Computed values

| crystal | method | result |
|---|---|---|
| oxygen on a monolayer of Ni on Cu(111) at +4% strain | PET-MAD (a learned potential) | adsorption energy of oxygen at a coverage of 1/4 ML -4.11 eV; incremental adsorption energy of O from 1/4 to 1/2 ML coverage -3.30 eV; energy of adsorption of additional oxygen from 1/2 up to 1 monolayer coverage -1.73 eV; wavenumber of the perpendicular mode of adsorbed O at 1/4 ML 458 cm⁻¹ |
| S hopping along Ge(for Si⁰)-Si¹⁺-O at a Si(110)/SiO2 interface, model C (entry 45: Si-Si 2.39 Å, Si-O-Si 141°) | hybrid DFT (HSE06) | formation energy referenced to the atom in crystalline Si -0.583 eV; E$_{final}$ − E$_{initial}$ for the jump 1.34 eV; diffusion barrier 1.72 eV |
| O* on strained Pd(111) (ε = -3%) | the mean of r²SCAN and BEEF-vdW | adsorption energy of oxygen at a coverage of 1/4 ML -1.18 eV; incremental adsorption energy of O from 1/4 to 1/2 ML coverage -0.331 eV; energy of adsorption of additional oxygen from 1/2 up to 1 monolayer coverage 1.09 eV; ΔΦ at 1/4 ML 0.55 eV; wavenumber of the perpendicular mode of adsorbed O at 1/4 ML 479 cm⁻¹; energy of interchanging the first and second layers of the O-covered surface 0.00 eV per atom |
| S_Si in the film at the a-Ti$_{0.50}$Si$_{0.50}$/Si interface (sample 3, site 5, neighbors: 8 Ti, 1 Si) | HSE06 + SOC | E$_{seg}$ relative to the bulk -3.28 eV; ΔSBH for electrons 0.198 eV |
| B for Ge in plane 1 (site 3, with 1 Ti, 2 Ge and 1 Si as neighbours) at a contact of amorphous Ti0.33(Si,Ge)0.67 on Si0.5Ge0.5, sample 2 | PET-MAD (a learned potential, unrelaxed) | E$_{seg}$ relative to the bulk 0.618 eV |
| oxygen on Zr(0001), after 3 L of O2 at 350 K | kinetic Monte Carlo on PET-MAD (a learned potential) | oxygen coverage 0.62 ML |
| O hopping along NH(for O)-Si⁴⁺-CH2(for O) at a thick Si(001)/SiO2 interface, model D (around 16: Si-O-Si 131° and 139°) | hybrid DFT (HSE06) | E$_{final}$ − E$_{initial}$ for the jump -2.30 eV; diffusion barrier 1.26 eV |
| oxygen on a monolayer of Ni on Zn on Co(0001) at +2% strain | BEEF-vdW (VASP, free layers: 2, k points: 12, layers: 4) | adsorption energy of oxygen at a coverage of 1/4 ML -2.20 eV; incremental adsorption energy of O from 1/4 to 1/2 ML coverage -1.34 eV; energy of adsorption of additional oxygen from 1/2 up to 1 monolayer coverage 0.213 eV; ΔΦ at 1/4 ML 0.75 eV; wavenumber of the perpendicular mode of adsorbed O at 1/4 ML 469 cm⁻¹ |